DFT results

- LuZrSbO6 [P312]: r2SCAN meta-GGA mean atomic volume 12.9 Å3/atom
- Hf4N3 [I4/mmm, No. 139], in the Nb4N3 lattice: HSE06 hybrid DFT calculated VBM–CBM gap 0.00 eV
- In2Al2N3As [Cmm2, No. 35]: r2SCAN meta-GGA mean atomic volume 15.4 Å3/atom
- ordered Sc0.5In0.5N [P3m1, No. 156], P = 4 GPa: r2SCAN meta-GGA lowest zone-centre optic mode frequency (negative when imaginary) 128.1 cm⁻¹, κ_l,avg (300 K) 63.30 W/mK, κ_lat ⊥ c at room temperature 70.66 W/mK, κ_L along the c axis at room temperature 48.58 W/mK, average κ_L at room temperature (isotopically pure) 63.60 W/mK
- Sr3Ga2SnSi [Imm2, No. 44], shear strain of +1.5% between the [001] and [100] directions: DFT (PBEsol) calculated VBM–CBM gap 0.00 eV
- SrGa2Te4 [I422]: r2SCAN meta-GGA ρ 5.219 g/cm³, mean nearest-neighbour (NN) spacing 2.767 Å, a 8.350 Å, c lattice constant 6.731 Å, mean Ga–neighbor distance (4 nearest neighbors) 2.642 Å
- La2Y2O4TeSe [Amm2, No. 38]: r2SCAN meta-GGA distance from yttrium to the furthest atom in its first coordination sphere 2.244 Å
- V6CN5 [P-3m1, No. 164]: HSE06 hybrid DFT calculated VBM–CBM gap 0.00 eV
- Ga2MoWO8F2 [P-4m2, No. 115], uniaxial strain ε = -0.8% along [100]: HSE06 hybrid DFT (remark: without LO-TO splitting) highest Γ-point phonon frequency 1056 cm⁻¹
- Ca2Cu4SeO3 [Cm, No. 8]: SevenNet-l3i5+D3(BJ) (machine-learned potential) (remark: without LO-TO splitting) highest Γ-point phonon frequency 433 cm⁻¹
- BaPdF6 [Fm-3m, No. 225]: DFT-LDA (remark: doubtful: it includes the strain energy of another functional's geometry) ΔH_f -2.43 eV/atom
- ordered Sn0.25Ge0.125Si0.625 [P3m1, No. 156], -0.8% (0001) biaxial strain: HSE06 hybrid DFT mean atomic volume 23.5 Å3/atom